Simulation summary

* RbK2AlP2 (Ibam): HSEsol cell volume per atom 29 A^3/atom
* Zr5GaGe3 (P63/mcm): r2SCAN formation energy per atom -0.8 eV atom⁻¹
* Ba3SrNb2O9 (P63/m): r2SCAN formation energy per atom -3.2 eV atom⁻¹
* Bi9O8Te3 (C2/m): r2SCAN computed E_gap 0.0 eV
* Sr2VWO6 (I4/m): r2SCAN formation energy per atom -2.9 eV atom⁻¹
* AcCuCl4 (P-6): HSE06 computed E_gap 3.4 eV
* PdF2 (Pbca): HSE06 computed E_gap 3.4 eV
* Rb2CrO4 (Pnma): r2SCAN computed E_gap 3.4 eV
* Na3MnScO3F2 (P3m1): r2SCAN+U cell volume per atom 12 A^3/atom
* BaCdV2O6 (Fm-3m): r2SCAN largest atomic magnetic moment 0.83 μB, volume magnetization μ0M 0.20 T, abs((N_↑ − N_↓)/(N_↑ + N_↓)) at EF 94 %, FM stabilisation energy against the most favourable competing order 18 meV per magnetic atom
* Ba(OH)2·3H2O (Pm): r2SCAN+rVV10 formation energy per atom -1.4 eV atom⁻¹ [experiment: Ba(OH)2(H2O)3 (Pnma): formation enthalpy = -442 kcal/mol (298 K)]
* SrCdBi (P-6m2): r2SCAN cell volume per atom 33 A^3/atom
* Hf2CCl2 (P-3m1): HSE06+D3 cell volume per atom 17 A^3/atom
* La2Ru2I (P63/mmc): r2SCAN+rVV10 cell volume per atom 29 A^3/atom
* Na2FeN2 (Ibam): r2SCAN net spin moment 0.0 μB per atom
* TlY2Cl7 (R-3): HSE06 net spin moment 0.0 μB per atom